DFT results

crystal & space group & system & functional & remark & result \\
\hline
monoclinic Li$_{2}$HgGaAlS$_{5}$ & C2 & - & r2SCAN & - & energy above competing phases 26 meV/atom \\
rhombohedral CsPt$_{3}$Ga$_{4}$ & R$\bar{3}$m & - & r2SCAN+rVV10 & - & volume 21.8 Å³/atom \\
(110)-oriented monoclinic yttrium pyrogermanate surface & C2/m & slab: large & the study of adsorption in HSE06+D4 (starting from r2SCAN's structures) & - & adsorption energy of OH by HSE06+D4 1.88 eV \\
cubic RaPdSi & P2$_{1}$3 & - & r2SCAN & - & density 7.59 g/cm³; energy above competing phases -90 meV/atom; cohesive energy 4.10 eV/atom; states at Fermi level 0.22 per eV per atom \\
tetragonal Ba$_{4}$Ag$_{2}$SiSe & P4/mmm & - & r2SCAN & - & formation energy -0.75 eV/atom \\
cubic ordered Cd$_{0.75}$Zn$_{0.25}$Te & P$\bar{4}$3m & - & r2SCAN+rVV10 & - & bulk modulus 45 GPa \\
rhombohedral ordered BaThSb$_{0.5}$As$_{1.5}$ & R$\bar{3}$m & - & the study of doping limits (r2SCAN+rVV10, against HSE06's band edges) & - & p-type doping limit above the valence-band top 0.42 eV; n-type doping limit below the conduction-band bottom -0.79 eV \\
(001)-oriented tetragonal Ac$_{2}$SbN surface & P4/nmm & - & r2SCAN+rVV10 & - & surface energy 0.46 J/m2 \\
Sc3TaO7 & C2221 & - & r2SCAN & - & density 5.55 g/cm³; energy above competing phases 95 meV/atom; cohesive energy 7.19 eV/atom \\
rhombohedral AgBiO$_{2}$ & R$\bar{3}$m & - & HSE06 with spin-orbit coupling & - & excess of the least direct gap over the band gap by HSE06 with spin-orbit coupling 1.36 eV; narrowing of HSE06's band gap by spin-orbit coupling 0.39 eV \\
YMg2TaO6 & Pc & - & r2SCAN & without LO-TO splitting & highest zone-center phonon 778 cm-1 \\
(11$\bar{2}$3)-oriented rhombohedral Ga$_{5}$Al$_{3}$GeO$_{14}$ surface & R3 & - & r2SCAN & may be polar & surface energy 1.38 J/m2 \\